hexagonal gallium nitride, rhodium interstitial, M_tot = 0 μ_B at q = +3, M_tot = 1 μ_B at q = +2; r2SCAN (remark: this method missed its lab check); (3+/2+) defect level above the top of the valence band: 0.53 eV; (3+/2+) defect level below the bottom of the conduction band: 1.84 eV
layered hexagonal (held flat) Ga0.75Sc0.25N with La on 4.17% of the cation sites, stress-free, one quasi-random Ga34Sc12La2N48 cell; r²SCAN+rVV10 (remark: not checked against measurements); a: 3.451 Å; lattice parameter c: 4.637 Å
otherwise hydrogen-terminated silicon (001)-(2×1) with one germanium atom just below the adsorption site, reaction SiH2Cl2(g) → SiH2Cl* + Cl* (dissociative adsorption) at the two atoms of one dimer (bare Si and bare Si), in-plane supercell area 2.36 nm²; transition-state theory on RPBE//r²SCAN+rVV10 (remark: r2SCAN+rVV10 missed its lab check on barriers); common logarithm of the barrier-crossing frequency per free site, in s⁻¹, from the gas at 1 Torr and 400 °C: -0.9; common logarithm of the barrier-crossing frequency per free site, in s⁻¹, from the gas at 1 Torr and 600 °C: -0.3; common logarithm of the barrier-crossing frequency per free site, in s⁻¹, from the gas at 1 Torr and 800 °C: 0.0; common logarithm of the barrier-crossing frequency per free site, in s⁻¹, from the gas at 1 Torr and 1000 °C: 0.3
C2H6 adsorbed on Si-CH3-terminated a-SiO2 (4.1 Si-CH3 nm⁻²), adsorbed as the whole molecule, 0.69 per square nanometre; r²SCAN+rVV10 (remark: one small patch, and a learned potential made the glass); surface preparation energy (distortion to the adsorption geometry): 0.00 eV; adsorbate distortion energy: 0.00 eV; interaction energy between the distorted adsorbate and distorted surface: -0.31 eV; dispersion component of the adsorption energy from the nonlocal correlation functional: -0.21 eV
aqueous-phase deprotonation reaction [In(H3SiO4)(H2O)5]²⁺ → [In(H3SiO4)(OH)(H2O)4]⁺ + H⁺, ligand, in any protonation state: silicate; ωB97M-V/SMD//B3LYP-D4 with no outer waters and a literature proton hydration energy (remark: this method missed its lab check; the method's mean absolute error on like measurements is 4.1 log units); acid dissociation constant (pKa) at 25 °C: 0.2; standard Gibbs free energy of reaction at 25 °C: 1.3 kJ mol⁻¹
P63mc 4H-SiC with 2.08% Ga occupancy of the Si sublattice (1.0×10²¹ cm⁻³), ordered neutral h-site dopants, 4 C neighbors, undoped-host lattice (r2SCAN), site sym. 3m, w/o SOC; TASK on r²SCAN geometries (remark: the same calculation in HSE06 missed its lab check; another form is close in energy, and other methods may prefer it); calculated change in Eg on adding as many holes to the undoped host in jellium: 0.027 eV; Drude effective mass of the pure host with as many valence-band holes on a homogeneous negative background: 1.02 mₑ; unscreened plasma frequency ħω_p (undoped host, same hole density, compensating jellium): 1.16 eV
HfZrO4 (P21), N on O's site, an ordered alloy, on the 2a site with 2 Zr + 1 Hf + 1 O neighbours at a mean 2.21 Å; HSE06; nearest-neighbour N–O distance, charge state +5: 1.26 Å; N displacement from the ideal lattice site, charge state +5: 1.90 Å; nearest-neighbour N–O distance, charge state +4: 1.33 Å; N displacement from the ideal lattice site, charge state +4: 1.57 Å; nearest-neighbour N–O distance, charge state +3: 1.42 Å; N displacement from the ideal lattice site, charge state +3: 1.46 Å
α-quartz germanium dioxide, germanium vacancy, charge -1, spin 1/2, about C1 symmetry, nucleus: Ge with 4 O at 1.74 to 1.77 Å, 1.77 Å from the atom with the most spin; HSE06 (remark: this charge is never the stable one; the isotropic part lacks core polarization); ⁷³Ge principal hyperfine coupling constant of smallest magnitude: 25.0 MHz; ⁷³Ge principal hyperfine coupling constant of intermediate magnitude: 26.2 MHz; principal component of A(⁷³Ge) with the largest absolute value: 27.3 MHz
amorphous indium gallium zinc oxide with an atomic ratio of In:Ga:Zn = 1:1:4, O atom (bonded to 1 In and 3 Zn; 3.01 Å from the defect) at an O vacancy holding one H (charge +1; as H on metal; the missing O was bonded to 4 Zn; nearest metals Zn at 2.0 Å, Zn at 2.0 Å, Zn at 2.0 Å, Zn at 3.0 Å and Zn at 3.4 Å); r2SCAN (remark: such values missed their lab check; a learned potential made the glass); oxygen-17 quadrupolar coupling C_Q: 3.70 MHz; asymmetry parameter η of the electric field gradient tensor: 0.37
Sn-doped wurtzite ZnO with Sn on 4.17% of cation sites and charge-compensating vacancies on 4.17% of cation sites, cell and ions relaxed to zero stress, single Zn44Sn2O48 SQS cell; LDA (remark: not checked against measurements; the gap is narrow, which makes responses unsure); longitudinal acoustic velocity along c (open circuit): 5.95 km/s
gas-phase reaction MoCl5 + Si(OOH)(OSiH3)3 → Mo(OOSi(OSiH3)3)Cl4 + HCl, second reactant: a molecular model of a hydroperoxide; surface modeled: silica; transition-state theory with Eckart tunneling on r²SCAN-D4//ωB97X-D3(BJ) (remark: not checked against measurements; another of the model's groups binds in the highest saddle, which may lie too low); base-10 logarithm of the limiting high-pressure rate constant k∞ in cm³ molecule⁻¹ s⁻¹ at 100 °C: -16.9; base-10 logarithm of the limiting high-pressure rate constant k∞ in cm³ molecule⁻¹ s⁻¹ at 200 °C: -17.0; base-10 logarithm of the limiting high-pressure rate constant k∞ in cm³ molecule⁻¹ s⁻¹ at 300 °C: -17.0; base-10 logarithm of the limiting high-pressure rate constant k∞ in cm³ molecule⁻¹ s⁻¹ at 400 °C: -17.0
monoclinic hafnium oxide, nitrogen substitutional on oxygen, on O bonded to 3 Hf at 2.08 Å on average, magnetization 1 μB per cell at charge +4 and 0 μB per cell at charge +3, not the lowest-energy form at charge +3; r2SCAN (remark: it has rearranged away from the named sites; one charge is never the lowest (negative U); other motions may carry the capture; from an extrapolated curve; such barriers missed their lab check, and real ones can be far lower); Marcus barrier for conduction-band electron capture by the +4 charge state: 0.66 eV